Calculated properties

CuSc2AsS2 [I-4m2] by WC (remark: without LO-TO splitting) -> top optical phonon 355 cm⁻¹
PF5 [P63/mmc], at 1 GPa by rVV10 (remark: without LO-TO splitting) -> top optical phonon 937 cm⁻¹